Computed values

Within r2SCAN, TlCu3Ti2Se5 (space group Cmcm, No. 63) is found to have a site magnetic moment (max.) of 0.84 μ_B, a μ_0M_s of 0.00 T and an energy of the lowest non-ferromagnetic order relative to the ferromagnetic state of -3 meV per magnetic atom.

V4Si (space group P42/m, No. 84) was studied in r2SCAN, where its heat of formation equals -0.41 eV per atom.

Within r2SCAN, CaRuInGe2 (space group C2/m, No. 12) is found to have a heat of formation of -0.42 eV per atom.

Zn2AlP5 (space group I-4, No. 82) was studied in LAK, where its volume equals 19.8 Å³ per atom.

Within r2SCAN, CuMnFeO4 (space group P4122, No. 91) is found to have a B0 of 145 GPa.

Within HSE06, CsFeO2 (space group Cmce, No. 64) is found to have a volume of 20.1 Å³ per atom.

Within r2SCAN+rVV10, IrV2O7 (space group Pnma, No. 62) is found to have a volume of 10.2 Å³ per atom.

As4Te2S4 (space group I41/amd) was studied in r2SCAN+rVV10, where its magnetic moment equals 0.00 Bohr magnetons per atom.

BaGeO2 (space group Cmcm) was studied in r2SCAN, where its computed band gap equals 0.77 eV.

LuSc3O6 (space group R3) was studied in r2SCAN, where its heat of formation equals -3.81 eV per atom.

Within ab initio molecular dynamics (r2SCAN, at a learned potential's melting point), LaAu3Al4 (space group P4/mmm, No. 123) (temperature: melting, phases: both) (remark: with its light atoms made heavier) is found to have a mean self-diffusion coefficient D of the liquid at the calculated melting temperature from ab initio molecular dynamics of 1.1 10⁻⁵ cm²/s.

Sb2As2Se3 (space group R-3m) was studied in r2SCAN with spin-orbit coupling, where its signed inversion gap at the r2SCAN level (positive if normal, negative if inverted) equals -1.05 eV.

Within r2SCAN, ErCrCoSi2 (space group Cmme) (remark: 4f moments left out; the magnetic order is undecided) is found to have a magnetic moment of 0.07 Bohr magnetons per atom.

Within r2SCAN, Ge3MoO9 (space group P1, No. 1) is found to have a heat of formation of -1.77 eV per atom.

Within DD-RSH-CAM with spin-orbit coupling, Mg3MoN4 (space group P1, No. 1) is found to have a computed band gap of 2.53 eV.

Within r2SCAN+U, Ni2Ga2O5 (space group C2/m, No. 12) is found to have a volume of 10.0 Å³ per atom.